DFT results

r2SCAN meta-GGA predicts that Pd8H7 [Fm-3m] has a formation energy per atom of -0.06 eV per atom. r2SCAN meta-GGA predicts that InWO4 [Pnma] (non-spin-polarized) has a formation energy per atom of -2.04 eV per atom. r2SCAN meta-GGA gives CuAu2NbTe4 [P-42m] a formation energy per atom of -0.33 eV per atom. r2SCAN+rVV10 gives Tl4Ge8S3 [P-3m1] a formation energy per atom of -0.19 eV per atom. r2SCAN meta-GGA gives GaZr2TaO8 [P-1] a formation energy per atom of -3.15 eV per atom. r2SCAN meta-GGA gives YTh3In2 [Fmm2] a formation energy per atom of -0.29 eV per atom. r2SCAN meta-GGA predicts that Sc2Tc3Al [P63/mmc] has a formation energy per atom of -0.45 eV per atom. r2SCAN+rVV10 predicts that WBSe3 [P3m1] has a formation energy per atom of -0.45 eV per atom.